According to r2SCAN, CaGa2SiN4 (I-42m) has a cell length a of 4.930 Å, a lattice parameter c of 7.718 Å, a calculated density of 4.669 g/cm3 and a mean nearest-neighbor separation of 1.876 Å.
According to vdW-DF3-opt1, triclinic Al4Te4BrClI2 (P1) has a me* of 0.35 m_e.